Computed values

Within r²SCAN with HSE06 band edges, substitutional Mg on the Si site in sinoite (disilicon dinitride oxide) (in the growth that favours it most, with chemical potentials relative to the elements of -2.26 eV for Mg and -1.6 eV for Si) (remark: not checked against measurements) is found to have a formation energy E_f of the defect with charge +2 for a Fermi level at the top of the valence band of 5.68 eV and a formation energy E_f of the defect with charge 0 for a Fermi level at the top of the valence band of 6.42 eV.

A Li interstitial in CuAu-I GaAlAs2 (an ordered alloy, in the growth that favours it most, with chemical potentials relative to the elements of -0.87 eV for Li) was studied in r²SCAN with HSE06 band edges + a hydrogenic model with r²SCAN's band mass (remark: a lower state may be missing; not checked against measurements), where its formation energy E_f of the defect with charge 0 for a Fermi level at the top of the valence band equals 1.36 eV.

Within r²SCAN with HSE06 band edges, substitutional Cr on the Hf site in hafnium zirconate (No. 4) (an ordered alloy, in the growth that favours it most, with chemical potentials relative to the elements of -4.49 eV for Cr and -9.21 eV for Hf) (remark: the defect may not keep this charge in a larger cell; not checked against measurements) is found to have a formation energy E_f of the defect with charge -3 for a Fermi level at the top of the valence band of 13.77 eV.

Substitutional Bi on the Si site in 3C-carborundum (in the growth that favours it most, with chemical potentials relative to the elements of 0 eV for Bi and -0.59 eV for Si) was studied in r²SCAN with HSE06 band edges + a hydrogenic model with r²SCAN's band mass (remark: not converged with the cell's size; not checked against measurements), where its formation energy E_f of the defect with charge 0 for a Fermi level at the top of the valence band equals 5.51 eV.

Substitutional Bi on the Al site in wurtzite aluminium nitride (in the growth that favours it most, with chemical potentials relative to the elements of 0 eV for Bi and -2.23 eV for Al) was studied in r²SCAN with HSE06 band edges (remark: not checked against measurements), where its formation energy E_f of the defect with charge +1 for a Fermi level at the top of the valence band equals 2.85 eV, its formation energy E_f of the defect with charge 0 for a Fermi level at the top of the valence band equals 5.50 eV, its formation energy E_f of the defect with charge -1 for a Fermi level at the top of the valence band equals 10.44 eV, its formation energy E_f of the defect with charge -2 for a Fermi level at the top of the valence band equals 15.60 eV, its formation energy E_f of the defect with charge -3 for a Fermi level at the top of the valence band equals 21.35 eV and its defect formation energy at mid-gap equals 5.50 eV.

Within r²SCAN with HSE06 band edges + a hydrogenic model with r²SCAN's band mass, substitutional Na on the Pb site in macedonite (lead titanium oxide) (in the growth that favours it most, with chemical potentials relative to the elements of -2.38 eV for Na and -1.43 eV for Pb) (remark: not checked against measurements) is found to have a formation energy E_f of the defect with charge 0 for a Fermi level at the top of the valence band of 1.31 eV.

Substitutional Mo on the Al site in rhombohedral aluminum trifluoride (in the growth that favours it most, with chemical potentials relative to the elements of 0 eV for Mo and -5.07 eV for Al) was studied in r²SCAN with HSE06 band edges (remark: not checked against measurements), where its formation energy E_f of the defect with charge +1 for a Fermi level at the top of the valence band equals -4.00 eV, its formation energy E_f of the defect with charge 0 for a Fermi level at the top of the valence band equals 0.59 eV, its formation energy E_f of the defect with charge -1 for a Fermi level at the top of the valence band equals 10.19 eV and its defect formation energy at mid-gap equals 0.59 eV.

Within HSE06, C on O's site in Dy2O3 (Ia-3) (with the pure elements as reservoirs) (remark: the guest's 4f shell is frozen; not checked against measurements) is found to have a formation energy E_f of the defect with charge 0 for a Fermi level at the top of the valence band of 9.29 eV, a formation energy E_f of the defect with charge -1 for a Fermi level at the top of the valence band of 12.66 eV and a formation energy E_f of the defect with charge -2 for a Fermi level at the top of the valence band of 16.76 eV.

Substitutional Zn on the Sn site in rutile stannic oxide (No. 136) (in the growth that favours it most, with chemical potentials relative to the elements of -2.18 eV for Zn and -3.41 eV for Sn) was studied in r²SCAN with HSE06 band edges (remark: not checked against measurements), where its formation energy E_f of the defect with charge +1 for a Fermi level at the top of the valence band equals 3.77 eV and its formation energy E_f of the defect with charge -2 for a Fermi level at the top of the valence band equals 6.88 eV.

Ag on Y's site in cubic Y2O3 (Ia-3) (on the 8a site with 6 O neighbours at a mean 2.28 Å, with the pure elements as reservoirs) was studied in HSE06 (remark: a hybrid suits this metal reservoir poorly; not checked against measurements), where its formation energy E_f of the defect with charge -2 for a Fermi level at the top of the valence band equals 15.10 eV.

Substitutional W on the La site in A-type lanthanum(III) oxide (in the growth that favours it most, with chemical potentials relative to the elements of 0 eV for W and -3.52 eV for La) was studied in r²SCAN with HSE06 band edges (remark: not checked against measurements), where its formation energy E_f of the defect with charge -3 for a Fermi level at the top of the valence band equals 16.34 eV and its defect formation energy at mid-gap equals 0.56 eV.

A P interstitial in bixbyite scandium(III) oxide (in the growth that favours it most, with chemical potentials relative to the elements of 0 eV for P) was studied in r²SCAN with HSE06 band edges (remark: a lower state may be missing; an unsure finite-size correction; not checked against measurements), where its formation energy E_f of the defect with charge +5 for a Fermi level at the top of the valence band equals -9.53 eV, its formation energy E_f of the defect with charge +4 for a Fermi level at the top of the valence band equals -6.60 eV, its formation energy E_f of the defect with charge +3 for a Fermi level at the top of the valence band equals -5.06 eV and its defect formation energy at mid-gap equals 3.48 eV.

Within r²SCAN+rVV10 with HSE06 band edges, a Si interstitial in wurtzite cadmium(II) sulfide (No. 186) (in the growth that favours it most, with chemical potentials relative to the elements of 0 eV for Si) (remark: a lower state may be missing; not checked against measurements) is found to have a formation energy E_f of the defect with charge +2 for a Fermi level at the top of the valence band of -0.01 eV, a formation energy E_f of the defect with charge +1 for a Fermi level at the top of the valence band of 1.71 eV, a formation energy E_f of the defect with charge 0 for a Fermi level at the top of the valence band of 3.50 eV and a defect formation energy at mid-gap of 2.22 eV.

A K interstitial in zinc-blende GeSi (in the growth that favours it most, with chemical potentials relative to the elements of -0.58 eV for K) was studied in r²SCAN with HSE06 band edges (remark: a lower state may be missing; not checked against measurements), where its formation energy E_f of the defect with charge +1 for a Fermi level at the top of the valence band equals 3.87 eV and its defect formation energy at mid-gap equals 4.42 eV.

Substitutional Mo on the Al site in corundum (aluminium oxide) (in the growth that favours it most, with chemical potentials relative to the elements of 0 eV for Mo and -3.51 eV for Al) was studied in r²SCAN with HSE06 band edges (remark: not checked against measurements), where its formation energy E_f of the defect with charge +2 for a Fermi level at the top of the valence band equals -4.13 eV, its formation energy E_f of the defect with charge +1 for a Fermi level at the top of the valence band equals -1.63 eV, its formation energy E_f of the defect with charge 0 for a Fermi level at the top of the valence band equals 1.98 eV, its formation energy E_f of the defect with charge -1 for a Fermi level at the top of the valence band equals 8.87 eV, its formation energy E_f of the defect with charge -2 for a Fermi level at the top of the valence band equals 16.78 eV and its formation energy E_f of the defect with charge -3 for a Fermi level at the top of the valence band equals 24.79 eV.

Substitutional Ru on the Ba site in tetragonal perovskite barium titanium oxide (in the growth that favours it most, with chemical potentials relative to the elements of 0 eV for Ru and -5.08 eV for Ba) was studied in r²SCAN with HSE06 band edges (remark: the perfect host is probably unstable at 0 K; not checked against measurements), where its formation energy E_f of the defect with charge -1 for a Fermi level at the top of the valence band equals 5.70 eV, its formation energy E_f of the defect with charge -2 for a Fermi level at the top of the valence band equals 8.89 eV and its defect formation energy at mid-gap equals 1.81 eV.